Calculated properties

We ran PBE on HfZrSe4 (P-4m2) and found that its atomic volume is 24.2 Å³ per atom.